Simulation summary

Crystal	System	Theory	Remark	Result
atomic O adsorbed on bare TiN(111), ending in Ti	surface coverage 1.08 /nm²	r²SCAN+rVV10	this method missed its lab check; the slab's magnetism is unchecked; the slab's magnetism is probably much exaggerated	adsorbate binding energy E<sub>b</sub> (more negative = stronger binding) -8.59 eV; energy of adsorption from half an isolated O<sub>2</sub> molecule -5.76 eV
layered hexagonal AlN alloyed with B (16.7% of the cation sublattice), flat layers imposed	ε<sub>xx</sub> = ε<sub>yy</sub> = +3% referred to the wurtzite phase's (0001) plane, one SQS realization, Al<sub>40</sub>B<sub>8</sub>N<sub>48</sub>	r²SCAN+rVV10	the same calculation in HSE06 missed its lab check	calculated bandgap energy (counting any defect levels) 3.78 eV
*TiCl<sub>2</sub> → *TiCl + *Cl on Al<sub>3</sub>Ti(110) (Al-terminated)	-	r²SCAN+rVV10//rev-vdW-DF2	the same calculation in rev-vdW-DF2 missed its lab check	transition-state energy relative to the adsorbed reactant 0.79 eV
HCN on the Al/Ni-terminated (110) surface of NiAl	-	rev-vdW-DF2	this method missed its lab check	adsorption energy ΔE<sub>ads</sub> (exothermic negative) -1.23 eV; formation energy taking CH<sub>4</sub>(g), NH<sub>3</sub>(g) and H<sub>2</sub>(g) as reference states 1.98 eV
amorphous In-Ga-Zn oxide (In:Ga:Zn = 5:1:3)	Zn atom (bonded to 4 O; to 5 O without the defect; 2.05 Å from the defect) at an O vacancy (charge +2; the missing O was bonded to 2 In and 1 Zn; nearest metals Zn at 2.0 Å, In at 2.4 Å, In at 2.5 Å, In at 3.4 Å and In at 3.5 Å)	r2SCAN meta-GGA	such values missed their lab check; a learned potential made the glass	⁶⁷Zn quadrupole coupling C_Q (eQV_zz/h) -18.8 MHz; asymmetry parameter η of the electric field gradient tensor 0.44
w-AlN	C<sub>i</sub> defect, charge +3, spin 1/2, about C3v symmetry, nucleus: Al with 4 N at 1.81 to 1.94 Å and 1 C at 2.24 Å, 2.24 Å from the atom with the most spin, mean of 3 alike	DD-PBE0 on HSE06 geometries	this charge is never the stable one; a lower, rearranged state exists	integrated spin magnetization in the atom's Voronoi volume 0.006 electrons
the aqueous cleavage of the Si-N bond of Si(NH2)3-N(SiH3)2 (a cluster model of silicon nitride) by water (helped by ethylenediamine)	3 further explicit waters, etchant at 1 mol/L, associative path	LC-ωPBE-D3(BJ)/SMD//B3LYP-D4	this method missed its lab check	ΔG<sub>PC</sub> relative to isolated reactants (T = 25 °C) -5.6 kJ/mol
the aqueous equilibrium [Co(H2O)6]³⁺ + C2O4²⁻ ⇌ [Co(C2O4)(H2O)4]⁺ + 2 H2O	ligand, in any protonation state: oxalate	PBE0-D3(BJ)/SMD//B3LYP-D4 with no outer waters	the same calculation in ωB97M-V/SMD missed its lab check; the method's mean absolute error on like measurements is 8.8 log units	decadic logarithm of the complexation constant at 25 °C 30.6